{"compound": "Li2NbSe2", "space_group": "P-4m2", "system": "+2.4% biaxial strain in the (001) plane", "method": "PBEsol", "atomic volume [Å³/atom]": 20.6}
{"compound": "β-quartz silica", "system": "(0001) biaxial strain, ε = +2%", "method": "non-SCC DFTB (tight binding)", "strain-induced change in total energy [meV per atom]": 4.465, "mean in-plane stress (negative in compression) [GPa]": 2.757}
{"compound": "α-tin selenide", "experimental value": "formation enthalpy = -88.7 kJ/mol (298.15 K)", "method": "LDA", "formation energy [eV/atom]": -0.38}
{"compound": "GaB2N2Sb", "space_group": "Cm", "method": "optB88-vdW", "electronic DOS in a window of about ±0.2 eV centered on the Fermi energy [states/eV per atom]": 0.305}